Fr2KLuI6 (Fm-3m); LDA; compression modulus 17 GPa